First-principles data

* ordered Mg0.5Zn0.5Se (P-4m2, no. 115): r2SCAN, harmonic r2SCAN phonon cutoff frequency ω_max 346 cm⁻¹, ω_min at cell-doubling q-points (r2SCAN, negative if imaginary) 51 cm⁻¹, ratio of the upper to the lower edge of the first phononic band gap (r2SCAN, 1 if gapless) 1.218